{"compound": "Y₃AsS₂ (101̄0) surface", "space_group": "P3̄m1", "system": "thickness t = 10.2 Å", "method": "r2SCAN+rVV10", "mean density of states in a window of roughly ±0.2 eV centred on EF [states/eV per atom]": 0.448}
{"compound": "Sc₂Pd₂Ga intermetallic", "space_group": "Immm", "system": "(001) slab, thickness t = 11.5 Å", "method": "HISS", "calculated band gap [eV]": 0.00}